First-principles data

GaCl (Cmcm); optB86b-vdW; calculated band-gap energy 1.50 eV
ZnLa$_2$BaSe$_4$S (I4/mcm); hybrid DFT (HSE06); calculated minimum direct band gap 1.90 eV
La4Ir9B2 (P-3m1), (0001) surface; r2SCAN+rVV10; work function φ 2.92 eV
PtPd$_6$IrCo$_2$ (P4/nmm); DFT (r2SCAN); maximum on-site magnetic moment 2.26 μB; μ_0M_s 0.00 T; Fermi-level spin polarization magnitude 0.00 %; E(lowest non-FM order) − E(FM) -12 meV per magnetic atom
IrNiP$_6$ (C2/m); DFT (r2SCAN); heat of formation -0.50 eV atom⁻¹
BeK$_3$F$_5$ (I4/mcm); a learned potential, on slabs that it relaxed and DFT didn't; average surface energy of the equilibrium crystal shape from slabs relaxed with a machine-learned potential rather than DFT 0.43 J/m^2; relative area of the predominant {hkl} family on the equilibrium crystal shape (ECS), from MLIP-optimized slabs without DFT reoptimization 46 %; flatness of the Wulff construction from slabs optimized with a machine-learned interatomic potential and not with DFT 1; Wulff shape elongation (MLIP-relaxed slabs, no DFT relaxation) 1.17; equilibrium morphology sphericity (slabs optimised by ML potential, not by DFT) 0.93
NiTe (Cmcm); DFT (r2SCAN); magnetic moment 0.00 μB/atom
CsSc4Se6 (C2/m); DFT (r2SCAN); γ (most stable face and termination) 0.24 J/m^2
ZrCuRbS$_3$ (Cmcm), (130)-oriented surface; DFT (r2SCAN); surface energy per unit area 0.38 J/m^2
SnIn$_2$MgAs$_4$ (I-42m); hybrid DFT (HSE06); calculated band-gap energy 0.92 eV
RbCrO2 (R-3m), (10-11) surface; DFT (r2SCAN) (remark: on (10−11), nearest to Cr and O); activation barrier E$_a$ for dissociative adsorption of H$_2$(g) calculated with the r2SCAN functional 0.11 eV; r²SCAN barrier height ΔE‡ for dissociating adsorbed H$_2$ 0.25 eV; r2SCAN transition-state energy for H$_2$ dissociation 0.11 eV; r2SCAN final-state (FS) energy of H$_2$ split into neighbouring adsorbates -0.40 eV
Cu$_2$MgY$_2$ (P4/mbm); DFT (r2SCAN); density ρ 5.07 g/cc; decomposition energy (negative if stable) -13 meV per atom; cohesive energy per atom 3.78 eV atom⁻¹; density of states at the Fermi level 1.07 per eV per atom